Simulation summary

* a-InGaZnO4 (cooling rate 3 K/ps), In atom (bonded to 6 O at 2.10 to 2.52 Å), defect-free, melt-quenched sample 4: r2SCAN (remark: such values missed their lab check, which had only other elements; a learned potential made the glass) quadrupole coupling C_Q of ¹¹⁵In 231 MHz, field-gradient asymmetry η 0.53
* amorphous indium gallium zinc oxide with an atomic ratio of In:Ga:Zn = 4:1:1, In atom (bonded to 6 O at 2.15 to 2.30 Å), defect-free, melt-quenched sample 1: r2SCAN with semicore states (remark: such values missed their lab check, which had only other elements; a learned potential made the glass) quadrupole coupling C_Q of ¹¹⁵In 171 MHz
* amorphous In2O3 (a-In2O3), In atom (bonded to 5 O; 3.22 Å from the defect) at an O vacancy holding one H (charge +1; as H on metal; the missing O was bonded to 3 In; nearest metals In at 2.0 Å, In at 2.2 Å, In at 2.5 Å, In at 3.2 Å and In at 3.7 Å): HSE06 on r2SCAN geometries (remark: such values missed their lab check, which had only other elements; a learned potential made the glass) quadrupole coupling C_Q of ¹¹⁵In 308 MHz
* amorphous indium gallium zinc oxide with an atomic ratio of In:Ga:Zn = 10:1:1, In atom (bonded to 5 O; to 6 O without the defect; 2.45 Å from the defect) at an O vacancy (charge +2; the missing O was bonded to 3 In and 1 Zn; nearest metals In at 2.5 Å, In at 2.5 Å, In at 2.6 Å, Zn at 2.7 Å and In at 3.3 Å): HSE06 on r2SCAN geometries (remark: such values missed their lab check, which had only other elements; a learned potential made the glass) quadrupole coupling C_Q of ¹¹⁵In 294 MHz
* amorphous indium gallium zinc oxide with an atomic ratio of In:Ga:Zn = 3:1:2, In atom (bonded to 5 O at 2.03 to 2.40 Å), defect-free, melt-quenched sample 1: r2SCAN (remark: such values missed their lab check, which had only other elements; a learned potential made the glass) quadrupole coupling C_Q of ¹¹⁵In -357 MHz, field-gradient asymmetry η 0.37
* amorphous In-Ga-Zn oxide (In:Ga:Zn = 2:1:2), In atom (with a share of the trapped electrons; neighbours O at 2.08, 2.12, 2.25 and 2.31 Å; nearest metal In at 2.93 Å; 2.76 Å from the defect) at interstitial H (charge -1; as a hydroxyl; nearest metals Zn at 2.4 Å, Ga at 2.5 Å, Ga at 2.6 Å, In at 2.8 Å and Ga at 2.8 Å): LAK on r2SCAN geometries (remark: such values missed their lab check, which had only other elements; a learned potential made the glass; the structure isn't a minimum in HSE06; it may ionize in a larger cell; metals trap two of the electrons, and in HSE06 such forms are almost never as stable as charge +1; includes a lasting rearrangement of the glass; the sign means little, as η is near 1) quadrupole coupling C_Q of ¹¹⁵In 211 MHz, field-gradient asymmetry η 0.90
* amorphous ternary oxide containing indium and zinc in a mole ratio of 1 to 2, In atom (bonded to 6 O; 3.76 Å from the defect) at an O vacancy holding one H (charge -1; as H on metal; the missing O was bonded to 4 In; nearest metals In at 1.9 Å, In at 2.2 Å, In at 2.3 Å, In at 2.7 Å and Zn at 2.9 Å): r2SCAN (remark: such values missed their lab check, which had only other elements; a learned potential made the glass; it may ionize in a larger cell; metals trap two of the electrons, and in HSE06 such forms are almost never as stable as charge +1) quadrupole coupling C_Q of ¹¹⁵In 335 MHz, field-gradient asymmetry η 0.45
* amorphous ternary oxide containing indium and gallium in a mole ratio of 3 to 1, In atom (neighbours O at 2.05, 2.05, 2.08 and 2.08 Å; nearest metal In at 3.38 Å; 2.23 Å from the defect) at an O vacancy (charge +2; the missing O was bonded to 3 In and 1 Ga; nearest metals In at 2.2 Å, Ga at 2.3 Å, In at 2.3 Å, In at 2.8 Å and Ga at 3.1 Å): LAK on r2SCAN geometries (remark: such values missed their lab check, which had only other elements; a learned potential made the glass) quadrupole coupling C_Q of ¹¹⁵In 394 MHz, field-gradient asymmetry η 0.21